| compound | symmetry | method | result |
|---|---|---|---|
| Cu12Ti4SiO16 | I23 | r²SCAN with independent particles and HSE06's gap | Abbe number 15.5; spread of the onset of absorption between polarisations 0.00 eV; electronic permittivity by independent particles 3.42; limiting solar efficiency of a film 500 nm thick 0.7 %; absorption coefficient at 589 nm 0.00 per μm |
| Be4Si11H21 | P-1 | r²SCAN with independent particles and HSE06's gap | Abbe number 10.8; spread of the onset of absorption between polarisations 1.50 eV; electronic permittivity by independent particles 3.88; limiting solar efficiency of a film 500 nm thick 1.3 %; absorption coefficient at 589 nm 0.00 per μm |
| Bi12GeO20 | I23 | r²SCAN with independent particles and HSE06's gap | Abbe number 19.3; spread of the onset of absorption between polarisations 0.00 eV; electronic permittivity by independent particles 5.28; limiting solar efficiency of a film 500 nm thick 0.0 %; absorption coefficient at 589 nm 0.00 per μm |
| Cd2TaNbO6 | P3 | r²SCAN with independent particles and HSE06's gap | Abbe number 9.8; spread of the onset of absorption between polarisations 0.00 eV; electronic permittivity by independent particles 4.36; limiting solar efficiency of a film 500 nm thick 2.5 %; absorption coefficient at 589 nm 0.00 per μm |
| CaGeO3 | I41/a | r²SCAN with independent particles and HSE06's gap | Abbe number 48.2; spread of the onset of absorption between polarisations 0.06 eV; electronic permittivity by independent particles 3.24; absorption coefficient at 589 nm 0.00 per μm |
| Hg2WO4 | P21/c | r²SCAN with independent particles and HSE06's gap | Abbe number 18.1; spread of the onset of absorption between polarisations 0.39 eV; electronic permittivity by independent particles 4.24; limiting solar efficiency of a film 500 nm thick 0.3 %; absorption coefficient at 589 nm 0.00 per μm |
| YSiHBrF3 | Pm | r²SCAN with independent particles and HSE06's gap | Abbe number 20.0; spread of the onset of absorption between polarisations 1.98 eV; electronic permittivity by independent particles 3.07; limiting solar efficiency of a film 500 nm thick 0.5 %; absorption coefficient at 589 nm 0.00 per μm |
| Ag2WO4 | Pnnm | r²SCAN with independent particles and HSE06's gap | Abbe number 20.2; spread of the onset of absorption between polarisations 0.07 eV; electronic permittivity by independent particles 4.75; limiting solar efficiency of a film 500 nm thick 0.5 %; absorption coefficient at 589 nm 0.00 per μm |
| KLaP2Se6 | P21/c | r²SCAN+rVV10 with independent particles and HSE06's gap | Abbe number 9.8 |
| Cd2HfO4 | Pnma | r²SCAN with independent particles and HSE06's gap | Abbe number 25.8 |
| Ba4Zr2SnTeO12 | R3 | r²SCAN with independent particles and HSE06's gap | Abbe number 16.8; spread of the onset of absorption between polarisations 0.00 eV; electronic permittivity by independent particles 4.66; limiting solar efficiency of a film 500 nm thick 1.2 %; absorption coefficient at 589 nm 0.00 per μm |
| LaZn2NbN4 | P3121 | r²SCAN with independent particles and HSE06's gap | Abbe number 14.1; spread of the onset of absorption between polarisations 0.01 eV; electronic permittivity by independent particles 6.82; limiting solar efficiency of a film 500 nm thick 1.7 %; absorption coefficient at 589 nm 0.00 per μm |
| Mg2AsI6F | P-1 | r²SCAN with independent particles and HSE06's gap | Abbe number 7.9; spread of the onset of absorption between polarisations 0.15 eV; electronic permittivity by independent particles 4.81; limiting solar efficiency of a film 500 nm thick 2.5 %; absorption coefficient at 589 nm 0.00 per μm |